{"compound": "clean ruthenium (0001) surface", "system": "reaction RuO4 → RuO3* + O* at a full inhibitor layer of acetylacetone (enol) (bound by Hacac → C5H7O2* + ½ H2; 2.5 per nm²), less one molecule per cell,, slab cell with a surface area of 1.57 nm²", "method": "rev-vdW-DF2//r2SCAN+rVV10", "remark": "not checked against measurements", "transition-state energy relative to the separated reactants [eV]": -4.32, "ΔETS = ETS(with inhibitor) − ETS(without inhibitor), best site on each surface [eV]": 0.21}
{"compound": "methylated a-SiO2 representing SiOCH, with surface densities of 2.8 nm⁻² for Si-CH3 and 1.4 nm⁻² for OH", "system": "reaction O-H* + Ru(chd)(CO)3 → O-Ru(CO)3(chd·H)* (Ru(chd)(CO)3 = tricarbonyl(1,3-cyclohexadiene)ruthenium) at a full inhibitor layer of butylphosphonic acid (bound by BuPO3H2 + OH* → PC4H10O3* + H2O; 0.7 per nm²), slab cell with a surface area of 1.45 nm²", "method": "rev-vdW-DF2//r2SCAN+rVV10", "remark": "not checked against measurements; a higher saddle may lie on the way; an unconfirmed saddle; one patch of a glass that a learned potential made; the slab may have a lower form", "transition-state energy relative to the separated reactants [eV]": 2.43, "ΔE‡ (from the adsorbed state) [eV]": 3.03, "ΔETS = ETS(with inhibitor) − ETS(without inhibitor), best site on each surface [eV]": 1.77}
{"compound": "a-Si3N4 slab terminated by NH2 (4.3 nm⁻²) and NH (4.3 nm⁻²)", "system": "reaction [CHO2]* + MoCl5 → Cl* + [CHO2]MoCl4 at a full inhibitor layer of HCOOH (bound by HCOOH + NH2* → CHO2* + NH3; 4.3 per nm²), less one molecule per cell,, slab cell with a surface area of 1.16 nm²", "method": "HSE06-D3(BJ)//r2SCAN+rVV10", "remark": "not checked against measurements; an unconfirmed saddle; its edge-sharing tetrahedra may be unusually reactive; one patch of a glass that a learned potential made; the slab has a lower form", "transition-state energy relative to the separated reactants [eV]": 0.46, "ΔE‡ (from the adsorbed state) [eV]": 1.81}